Relaxed structures from a DFT study of the etch step (*Ge)(*GeF)(*Si)SiF → the surface without it + SiF2(g) (SiF2 leaving, with its neighbour's F; once the site has reacted with 1 F2) on bare Si0.5Ge0.5(100), with buckled dimers (p(2×2))

They can include metastable forms, forms that only their symmetry keeps from distorting, and reference structures, such as a clean host or a free molecule. Many lattices were held, and may come from another functional. Learned potentials proposed many of the starting structures, and made any amorphous part.

A slab (28 Ge, 16 H and 27 Si atoms), relaxed in r2SCAN+rVV10 with the first 32 atoms held:
71
Lattice="11.0667 0 0 0 11.0667 0 0 0 25" pbc="T T F"
H 3.598 0.842 6.015
H 9.121 0.841 6.005
H 4.704 1.916 6.021
H 10.257 1.954 6.036
H 0.807 3.582 6.037
H 6.372 3.599 6.016
H 1.93 4.685 6.029
H 7.483 4.721 6.046
H 9.133 6.326 6.044
H 3.584 6.371 6
H 4.724 7.489 6.036
H 10.237 7.505 6.044
H 0.831 9.102 6.049
H 6.342 9.119 6.042
H 1.928 10.234 6.016
H 7.467 10.225 6.018
Ge 2.767 0 6.959
Ge 8.3 0 6.959
Si 0 2.767 6.959
Ge 5.533 2.767 6.959
Ge 2.767 5.533 6.959
Si 8.3 5.533 6.959
Si 0 8.3 6.959
Si 5.533 8.3 6.959
Si 1.383 1.383 8.343
Ge 6.917 1.383 8.343
Si 4.15 4.15 8.343
Ge 9.683 4.15 8.343
Si 1.383 6.917 8.343
Si 6.917 6.917 8.343
Ge 4.15 9.683 8.343
Ge 9.683 9.683 8.343
Si 2.743 2.808 9.683
Si 0.051 5.517 9.716
Ge 5.511 5.556 9.721
Ge 2.735 8.297 9.735
Si 8.256 8.281 9.696
Si 5.552 11.048 9.736
Ge 11.065 0.043 9.757
Ge 8.322 2.745 9.787
Ge 4.143 1.404 11.039
Si 6.911 4.172 11.044
Ge 9.621 6.85 11.032
Si 1.393 4.136 11.125
Si 1.395 9.716 11.081
Si 9.72 1.391 11.209
Ge 4.122 6.946 11.209
Ge 6.903 9.629 11.177
Si 8.22 5.483 12.44
Ge 11.021 8.313 12.389
Si 2.793 11.049 12.399
Si 0.062 2.755 12.525
Ge 5.578 2.821 12.473
Ge 2.759 5.481 12.634
Ge 8.336 11.054 12.602
Si 5.496 8.295 12.662
Si 1.524 1.415 13.834
Ge 9.621 4.052 13.91
Si 6.665 6.59 13.873
Si 4.107 9.801 13.902
Ge 6.943 1.396 14.029
Ge 1.343 7.013 13.961
Si 9.722 9.65 13.965
Ge 4.574 4.541 14.062
Ge 8.76 7.519 14.629
Si 0.782 10.4 14.611
Ge 3.703 2.249 14.662
Si 10.5 6.007 14.959
Si 5.108 0.405 15.25
Ge 7.657 3.404 15.226
Ge 2.39 8.804 15.35
